DFT results

| crystal | space group | theory | result |
|---|---|---|---|
| AuCuCd₂Pb₂ | F222 | DFT-PBE | volume 23.1 Å³ per atom |
| Hf2CrN3 | C2/c | DFT-PBEsol | net spin moment 0.33 μB per atom |
| ordered Sc₀.₅Al₀.₅N | R-3m | vdW-DF-cx | computed minimum direct energy gap 2.586 eV |
| Pd₃AlPb₂Br₂ | Imm2 | optB88-vdW | ΔH_f -0.35 eV atom⁻¹ |